{"compound": "Cd4S2SeTe", "space_group": "I-42m", "method": "vdW-DF-C09", "cell volume per atom [Å^3/atom]": 28.1}
{"compound": "MgScZr", "space_group": "P4/nmm", "method": "r²SCAN", "cell volume per atom [Å^3/atom]": 23.4}
{"compound": "SrPb4Se5", "space_group": "Immm", "method": "HSE06", "cell volume per atom [Å^3/atom]": 29.7}
{"compound": "HgZn3S3Se", "space_group": "R3m", "method": "LDA", "cell volume per atom [Å^3/atom]": 21.1}